Simulation summary

When BeSiSb2 (I-42d) is calculated with HISS+SOC, the calculated band gap is 0.93 eV.